{"compound": "Rb2PbThSe4", "space_group": "P2/m, monoclinic", "system": "300 K", "method": "r2SCAN+rVV10", "cubic force at classical thermal amplitudes (% of harmonic)": 22, "percentage contribution of four-phonon processes to the scattering of heat-carrying phonons": 10, "coherences' conductivity κC as a percentage of total lattice thermal conductivity": 9}
{"compound": "Hf2ZrNi4Bi2Sb2", "space_group": "I-42m, tetragonal", "system": "300 K", "method": "DFT (r2SCAN)", "cubic force at classical thermal amplitudes (% of harmonic)": 14, "percentage contribution of four-phonon processes to the scattering of heat-carrying phonons": 3, "coherences' conductivity κC as a percentage of total lattice thermal conductivity": 2}